1. AuBiCs3Rb2Sb [No. 160]: DFT-PBEsol electron effective mass 0.17 m_e
2. CGaHf2 [No. 160], 8 GPa: DFT-PBEsol volume 15 Å³/atom
3. CrSi6V2 [No. 21]: MACE-MPA-0 (machine-learned potential) volume 12 Å³/atom
4. SrZrSe3 [Pnma]: TASK calculated smallest direct gap 0.990 eV
5. AuIn [No. 123]: DFT-PBEsol volume 20 Å³/atom
6. C10H8N3O6V [No. 5]: N12 calculated band gap 3.0 eV
7. Al5As4Sb [I-4]: DFT-PBEsol elastic constant C13 51.22 GPa, elastic constant C33 101.3 GPa, elastic constant C44 47.72 GPa, Poisson's ratio (Hill average) 0.270, Vickers hardness (empirical estimate) 5.556 GPa, longitudinal speed of sound in a polycrystal 5.520 km/s
8. Ag2Ga2Y [No. 139]: DFT-HSE06 (remark: doubtful: the cell is unstable against strain in DFT) elastic constant C11 68.69 GPa, elastic constant C12 95.33 GPa, elastic constant C13 74.15 GPa, elastic constant C33 103.7 GPa, elastic constant C44 28.80 GPa
9. Hg2Se3Sn5Te4 [No. 44]: WC (remark: doubtful: it includes the strain energy of another functional's geometry) formation energy -0.3 eV/atom
10. AgCo2Ni [No. 11]: HSE12s (remark: doubtful: the run may have ended in a false, metastable or unconverged electronic or spin state) magnetic moment 1.3 μB/atom
11. MnCoPt2Ni2 [P2]: PET-OMat-S (machine-learned potential) bulk modulus 191 GPa
12. K3Se4Ta [No. 121]: DFT-PBEsol (remark: doubtful) hole mass (harmonic mean over directions) 3.694 m_e
13. Y4Hf3Ge3O18 [Cm]: MACE-MPA-0 (machine-learned potential) formation energy -3.0 eV/atom
14. CdGeLi2Se2Te2 [No. 42]: DFT (LDA) (remark: doubtful: it includes the strain energy of another functional's geometry) formation energy -0.6 eV/atom
15. NRuZr2 [No. 71], in the TiZr2N lattice: DFT-PBEsol density of states within about 0.2 eV of the Fermi level 0.979 states/eV per atom, mean Fermi velocity 2.424 10⁵ m/s
16. AuCa2IO2 [No. 166]: DFT-PBEsol volume 21 Å³/atom